Computed values

rVV10 run on triclinic ordered In₀.₇₅Ga₀.₂₅Se (P-1, #2), Si_In (site 3 of 3), 1 out of 12 finished: lattice constant a = 4.024 Å, lattice constant b = 7.036 Å, lattice constant c = 17.02 Å, mean distance from the doped site to its 4 nearest neighbours = 2.429 Å, change in volume per atom = -1.060 %
PBEsol run on tetragonal Mo-Ru-Ni compound MoRu₂Ni₂ (I4mm, #107), Pb_Mo, 1 out of 5 finished: substitution energy = 1.86 eV
MACE-MPA-0 (machine-learned potential) run on cubic Mg-Zr-Rh-Zn compound MgZrRhZn(110) slab (F-43m, #216), 9.1 Å thin film finished: surface energy = 1.28 J/m2
PBEsol run on Fe4Pd4Ni5 (I4/m), (100) surface, 14.0 Å film finished: surface energy = 2.27 J/m2